Simulation summary

Formula, Symmetry, System, Theory, Result
CaCo2Ni3, "Cmmm, orthorhombic", -, "r2SCAN+DMFT at 600 K with a fixed double counting, paramagnetic", paramagnet's gap by DMFT 0.0 eV; largest instantaneous local moment along one axis by DMFT 1.53 μB; paramagnet's largest lasting local moment along one axis by DMFT 0.74 μB
Sn5Se7, "C2/m, monoclinic", -, r2SCAN+rVV10, shear modulus 18 GPa; Young's modulus 47 GPa
alpha-SrMnO3, "P6_3/mmc, hexagonal", -, derived from the RPA on the spins' coupling (on r2SCAN+U's orbitals), lead of the best antiparallel order over parallel spins by the RPA 104 meV per magnetic atom
Zr4Cr4Si7, I4/mmm, -, DFT-r2SCAN, largest atomic moment 2.01 μB; magnetisation 0.00 T; size of the spin polarisation at Fermi level 0.00 %; lead of parallel spins over the best other order -121 meV per magnetic atom
Mg2Si2AsP3, "C2, monoclinic", (210) surface plane, DFT-r2SCAN, surface energy 0.9 J/m²
Al2TeS2, "I4_1md, tetragonal", -, DD-r2SCANH with spin-orbit coupling, theoretical band gap 4.1 eV
Fe7Ni5, P4/mmm, -, DFT-r2SCAN, shear modulus 37 GPa; Young's modulus 103 GPa
Fe2Pt, "Fd-3m, cubic", -, DFT-r2SCAN, magnetic moment 2.0 μB per atom